First-principles data

DFT (PBE) predicts that SnGe3 [R3m] has a volume of 27 Å³ per atom.